With ωB97X-D3(BJ), we obtain for the reaction of Zr(NH2)2F2 with NH3 to form Zr(NH2)3F and HF in the gas phase a distance between the Zr and F atoms of the reacting bond in the first reactant of 1.92 angstrom, a MBO(Zr–F) for the reacting bond in the first reactant of 0.88, a net charge on the Zr atom in reactant 1 by Hirshfeld partitioning of 0.90 e, a H–N interatomic distance for the bond undergoing reaction in the second reactant of 1.01 angstrom and a Mayer bond order of the reacting H-N bond in the second reactant of 1.00.